DFT results

Hf$_{2}$Zr$_{2}$Os$_{2}$PdPtSb$_{4}$(13-1) in C2 | r²SCAN (remark: may be polar) | surface energy σ 1.8 J m⁻²
InAl$_{5}$Sb$_{6}$ in Cm | HSE06 | theoretical band-gap energy 1.0 eV
cubic perovskite BaRuO$_{3}$(110) in Pm-3m | r²SCAN | surface energy σ 1.2 J m⁻²
CaBeO$_{2}$ in I-42d | r²SCAN | elastic shear modulus 56 GPa | elastic modulus (E) 149 GPa
Li$_{2}$PtO$_{3}$ in Fddd, temperature: 300 | Boltzmann equation in r²SCAN | lattice thermal conductivity (κ$_{xx}$ + κ$_{yy}$ + κ$_{zz}$)/3 at 300 K (r2SCAN, BTE) 4.15 W/(m K) | lattice thermal conductivity along the least conductive direction at 300 K (r2SCAN) 3.80 W/(m K) | highest-to-lowest directional ratio of lattice thermal conductivity κ$_{l}$ at 300 K obtained by solving the BTE with r2SCAN force constants 1.16 | ⟨Γ/ω⟩ (phonon BTE, r2SCAN, 300 K) 5.27 %
RbZnIn$_{2}$P$_{3}$ in P4$_{2}$/mmc | r²SCAN | atomic volume 26 Å³ per atom
AgCuSiTe$_{3}$ in Cc, temperature: 300 | Boltzmann equation in PET-MAD, on a structure that the potential relaxed and DFT didn't | Tr(κ$_{L}$)/3 at 300 K (BTE, ML interatomic potential) 1.62 W/(m K) | largest principal value of the lattice thermal conductivity tensor at 300 K (machine learning interatomic potential, phonon BTE) 1.78 W/(m K) | lowest principal lattice thermal conductivity (LTC) at 300 K from a phonon BTE calculation with a machine learning potential (MLP) 1.35 W/(m K) | ratio of largest to smallest principal lattice thermal conductivity at 300 K from the phonon Boltzmann equation with a machine-learnt potential 1.32 | MLIP-BTE average κ$_{lat}$ at 300 K with no isotope scattering 1.63 W/(m K) | average fractional linewidth Γ/ω at T = 300 K from the phonon BTE with an ML potential 2.96 %
calcite-type ScBO$_{3}$ | r²SCAN | ΔH$_{f}$ -3.3 eV atom⁻¹
Pd$_{16}$S$_{7}$ in I-43m | anisotropic Eliashberg theory in r²SCAN | r2SCAN superconducting critical temperature from the anisotropic Eliashberg equations 1.6 K [measured: superconducting temperature 1.63 K (cubic, nominal Pd2.2S)]
NiGa$_{12}$O$_{19}$ in C2/m | HSE06 | theoretical minimum direct band gap 3.01 eV | bandgap calculated with spin–orbit coupling (SOC) 3.00 eV
ZrTeSe in P3m1 | r²SCAN+D4 (remark: only rough, in a semimetal) | ratio of the second-largest to the largest principal plasma energy 1
BiCd$_{2}$BF$_{4}$ in C2, wavelength: 580, thickness: 600, diameter: 10, bias: 0.5, gap: HSE06, bands: semilocal | AMSET (on r²SCAN's bands) (remark: without piezoelectric scattering) | μ$_{e}$ in the photodiode 50.9 cm²/(V s) | photodiode hole mobility μ$_{h}$ 0.6 cm²/(V s)
Fe$_{17}$O$_{25}$ in C2/m | r²SCAN+U | ΔH$_{f}$ -1.6 eV atom⁻¹
CaAl$_{2}$C$_{2}$ in P6$_{3}$/mmc | r²SCAN | elastic shear modulus 101 GPa | elastic modulus (E) 241 GPa
CoCrO$_{3}$ in R-3, temperature: 300 | Boltzmann equation in r²SCAN | ⟨Γ/ω⟩ (phonon BTE, r2SCAN, 300 K) 0.40 % | relative coherence contribution to the lattice thermal conductivity at 300 K (BTE, r2SCAN) 0.28 %
Ni2Al5Te2 in P-3m1 | r²SCAN+rVV10 | atomic volume 20 Å³ per atom